Calculated properties

We ran r2SCAN+rVV10 with HSE06 band edges on a SiC (110) [F$\bar{4}$3m]/Ge$_{2}$Sb$_{2}$Te$_{5}$ (0001) stack, coincidence cell 2 and found that its valence band lineup (SiC measured from Ge$_{2}$Sb$_{2}$Te$_{5}$) is -1.45 eV and its conduction band lineup (SiC measured from Ge$_{2}$Sb$_{2}$Te$_{5}$) is 0.445 eV.
When a ZrGeO$_{4}$ (001)/ScAlN$_{2}$ (010) [wurtzite (10-10)] stack, coincidence cell 2 is calculated with r2SCAN+rVV10 with HSE06 band edges, the valence band lineup (ZrGeO$_{4}$ measured from ScAlN$_{2}$) is -2.32 eV and the conduction band lineup (ZrGeO$_{4}$ measured from ScAlN$_{2}$) is -0.712 eV.
When a SiB$_{3}$ (010)/LiAlGe (110) stack is calculated with r2SCAN+rVV10 with HSE06 band edges, the valence band lineup (SiB$_{3}$ measured from LiAlGe) is -0.757 eV and the conduction band lineup (SiB$_{3}$ measured from LiAlGe) is 1.11 eV.
When a Ca$_{3}$SnO (110)/InAs (110) stack is calculated with r2SCAN+rVV10 with HSE06 band edges, the valence band lineup (Ca$_{3}$SnO measured from InAs) is 1.14 eV and the conduction band lineup (Ca$_{3}$SnO measured from InAs) is 1.09 eV.
When a TlBr (100)/BaSnO$_{3}$ (100) stack is calculated with r2SCAN+rVV10 with HSE06 band edges, the valence band lineup (TlBr measured from BaSnO$_{3}$) is 0.798 eV and the conduction band lineup (TlBr measured from BaSnO$_{3}$) is 0.0638 eV.
We ran r2SCAN+rVV10 with HSE06 band edges on a tetragonal ZrO$_{2}$ (100)/Mg$_{2}$Si (110) stack and found that its valence band lineup (ZrO$_{2}$ measured from Mg$_{2}$Si) is -4.61 eV and its conduction band lineup (ZrO$_{2}$ measured from Mg$_{2}$Si) is 0.542 eV.
We ran r2SCAN+rVV10 with HSE06 band edges on I-4 Cu2ZnSnS4(100) on P63mc ZnO(11-20) and found that its valence band lineup (Cu$_{2}$ZnSnS$_{4}$ measured from ZnO) is 1.86 eV and its conduction band lineup (Cu$_{2}$ZnSnS$_{4}$ measured from ZnO) is 0.671 eV.
We ran r2SCAN+rVV10 with HSE06 band edges on a ferroelectric orthorhombic ZrO$_{2}$ (110)/In$_{2}$O$_{3}$ (110) stack and found that its valence band lineup (ZrO$_{2}$ measured from In$_{2}$O$_{3}$) is 0.358 eV and its conduction band lineup (ZrO$_{2}$ measured from In$_{2}$O$_{3}$) is 3.26 eV.
We ran r2SCAN+rVV10 with HSE06 band edges on a Ba$_{4}$Ta$_{2}$O$_{9}$ (0001)/hexagonal MoTe$_{2}$ (0001) stack and found that its valence band lineup (Ba$_{4}$Ta$_{2}$O$_{9}$ measured from MoTe$_{2}$) is 0.138 eV and its conduction band lineup (Ba$_{4}$Ta$_{2}$O$_{9}$ measured from MoTe$_{2}$) is 4.53 eV.
We ran r2SCAN+rVV10 with HSE06 band edges on a La$_{2}$O$_{2}$S (0001)/LaOS (110) stack and found that its valence band lineup (La$_{2}$O$_{2}$S measured from LaOS) is -1.30 eV and its conduction band lineup (La$_{2}$O$_{2}$S measured from LaOS) is 0.274 eV.
When a SrGd$_{2}$O$_{4}$ (001)/Sr$_{2}$Ta$_{2}$O$_{7}$ (010) stack is calculated with r2SCAN+rVV10 with HSE06 band edges (remark: 4f levels left out), the valence band lineup (SrGd$_{2}$O$_{4}$ measured from Sr$_{2}$Ta$_{2}$O$_{7}$) is 1.61 eV and the conduction band lineup (SrGd$_{2}$O$_{4}$ measured from Sr$_{2}$Ta$_{2}$O$_{7}$) is 2.34 eV.
When a cubic CdSe (110)/Si$_{2}$CN$_{4}$ (100) stack is calculated with r2SCAN+rVV10 with HSE06 band edges, the valence band lineup (CdSe measured from Si$_{2}$CN$_{4}$) is 1.76 eV and the conduction band lineup (CdSe measured from Si$_{2}$CN$_{4}$) is -2.62 eV.
We ran r2SCAN+rVV10 with HSE06 band edges on Fm-3m Li2Te(111) on F-43m GaAs(111)B and found that its valence band lineup (Li$_{2}$Te measured from GaAs) is -0.631 eV and its conduction band lineup (Li$_{2}$Te measured from GaAs) is 0.982 eV.
We ran r2SCAN+rVV10 with HSE06 band edges on an AgScO$_{2}$ (01$\bar{1}$2)/ScAlN$_{2}$ (010) [wurtzite (10-10)] stack, coincidence cell 2 and found that its valence band lineup (AgScO$_{2}$ measured from ScAlN$_{2}$) is -0.901 eV and its conduction band lineup (AgScO$_{2}$ measured from ScAlN$_{2}$) is -1.59 eV.
When Pna21 ZnCl2(010) on P-4m2 InGaSb2(001) [zincblende (100)] is calculated with r2SCAN+rVV10 with HSE06 band edges, the valence band lineup (ZnCl$_{2}$ measured from InGaSb$_{2}$) is -3.59 eV and the conduction band lineup (ZnCl$_{2}$ measured from InGaSb$_{2}$) is 1.86 eV.
We ran r2SCAN+rVV10 with HSE06 band edges on a V$_{2}$Se$_{9}$ (110)/ZnSe (110) stack and found that its valence band lineup (V$_{2}$Se$_{9}$ measured from ZnSe) is 0.0665 eV and its conduction band lineup (V$_{2}$Se$_{9}$ measured from ZnSe) is -0.741 eV.
We ran r2SCAN+rVV10 with HSE06 band edges on a ZnAl$_{2}$Te$_{4}$ (100)/KYS$_{2}$ (10$\bar{1}$4) stack and found that its valence band lineup (ZnAl$_{2}$Te$_{4}$ measured from KYS$_{2}$) is -0.528 eV and its conduction band lineup (ZnAl$_{2}$Te$_{4}$ measured from KYS$_{2}$) is -1.58 eV.
When a SiGe (110)/LaScO$_{3}$ (100) stack is calculated with r2SCAN+rVV10 with HSE06 band edges, the valence band lineup (SiGe measured from LaScO$_{3}$) is 3.97 eV and the conduction band lineup (SiGe measured from LaScO$_{3}$) is -0.862 eV.
When a BaS (100)/trigonal GeO$_{2}$ (10$\bar{1}$1) stack is calculated with r2SCAN+rVV10 with HSE06 band edges, the valence band lineup (BaS measured from GeO$_{2}$) is 2.18 eV and the conduction band lineup (BaS measured from GeO$_{2}$) is -0.184 eV.
When a NaBr (100)/NaF (100) stack is calculated with r2SCAN+rVV10 with HSE06 band edges, the valence band lineup (NaBr measured from NaF) is 1.96 eV and the conduction band lineup (NaBr measured from NaF) is -1.54 eV.
We ran r2SCAN+rVV10 with HSE06 band edges on an InGaN$_{2}$ (100) [wurtzite (11-20)]/Ge (110) stack, coincidence cell 2 and found that its valence band lineup (InGaN$_{2}$ measured from Ge) is -1.56 eV and its conduction band lineup (InGaN$_{2}$ measured from Ge) is -0.637 eV.
We ran r2SCAN+rVV10 with HSE06 band edges on a hexagonal Si$_{3}$N$_{4}$ (0001)/GaP (111)A stack, coincidence cell 2 and found that its valence band lineup (Si$_{3}$N$_{4}$ measured from GaP) is -0.407 eV and its conduction band lineup (Si$_{3}$N$_{4}$ measured from GaP) is 3.17 eV.
When a hexagonal CuAlO$_{2}$ (10$\bar{1}$0)/ScVO$_{4}$ (101) stack is calculated with r2SCAN+rVV10 with HSE06 band edges, the valence band lineup (CuAlO$_{2}$ measured from ScVO$_{4}$) is 2.46 eV and the conduction band lineup (CuAlO$_{2}$ measured from ScVO$_{4}$) is 1.83 eV.
When a LiOH (001)/ferroelectric orthorhombic ZrO$_{2}$ (100) stack is calculated with r2SCAN+rVV10 with HSE06 band edges, the valence band lineup (LiOH measured from ZrO$_{2}$) is -0.113 eV and the conduction band lineup (LiOH measured from ZrO$_{2}$) is 0.573 eV.
We ran r2SCAN+rVV10 with HSE06 band edges on a La$_{2}$TiO$_{5}$ (100)/Si (100) stack, coincidence cell 2 and found that its valence band lineup (La$_{2}$TiO$_{5}$ measured from Si) is -3.25 eV and its conduction band lineup (La$_{2}$TiO$_{5}$ measured from Si) is 0.732 eV.
We ran r2SCAN+rVV10 with HSE06 band edges on a RuAs$_{2}$ (101)/KCl (100) stack and found that its valence band lineup (RuAs$_{2}$ measured from KCl) is 2.72 eV and its conduction band lineup (RuAs$_{2}$ measured from KCl) is -2.87 eV.
When P63/mmc SrCuAs(11-20) on P-3m1 BaMg2Bi2(0001), fit 2 is calculated with r2SCAN+rVV10 with HSE06 band edges, the valence band lineup (SrCuAs measured from BaMg$_{2}$Bi$_{2}$) is 0.0861 eV and the conduction band lineup (SrCuAs measured from BaMg$_{2}$Bi$_{2}$) is 0.0403 eV.
When a BaBiO$_{3}$ (10$\bar{1}$)/cubic GeTe (110) stack is calculated with r2SCAN+rVV10 with HSE06 band edges, the valence band lineup (BaBiO$_{3}$ measured from GeTe) is -0.646 eV and the conduction band lineup (BaBiO$_{3}$ measured from GeTe) is -0.339 eV.
When an AlInP$_{2}$ (112) [zincblende (110)]/Cu$_{2}$SiSe$_{3}$ (010) stack is calculated with r2SCAN+rVV10 with HSE06 band edges, the valence band lineup (AlInP$_{2}$ measured from Cu$_{2}$SiSe$_{3}$) is -0.606 eV and the conduction band lineup (AlInP$_{2}$ measured from Cu$_{2}$SiSe$_{3}$) is 0.168 eV.
We ran r2SCAN+rVV10 with HSE06 band edges on Fm-3m HfO2(111) on Fm-3m CsH(100) and found that its valence band lineup (HfO$_{2}$ measured from CsH) is -2.78 eV and its conduction band lineup (HfO$_{2}$ measured from CsH) is -0.565 eV.
We ran r2SCAN+rVV10 with HSE06 band edges on Pnnm CaCl2(100) on I-42d CuInSe2(101) and found that its valence band lineup (CaCl$_{2}$ measured from CuInSe$_{2}$) is -2.91 eV and its conduction band lineup (CaCl$_{2}$ measured from CuInSe$_{2}$) is 3.40 eV.
We ran r2SCAN+rVV10 with HSE06 band edges on a CaWO$_{4}$ (001)/Cu$_{3}$NbS$_{4}$ (110) stack, coincidence cell 2 and found that its valence band lineup (CaWO$_{4}$ measured from Cu$_{3}$NbS$_{4}$) is -3.25 eV and its conduction band lineup (CaWO$_{4}$ measured from Cu$_{3}$NbS$_{4}$) is -0.247 eV.